- O vacancy in the interfacial region between Al2O3 and the In-terminated InP(001) substrate, 0.1 Å into the amorphous Al2O3 from interface 1, the upper cation-terminated (001) face of InP against Al2O3: HISS (remark: one site in one model; one charge is only metastable; includes a wider rearrangement of the stack; the same calculation in HSE06 missed its lab check) transition level above valence band of InP (0/-1) 2.03 eV, transition level above valence band of InP (-1/-2) 2.50 eV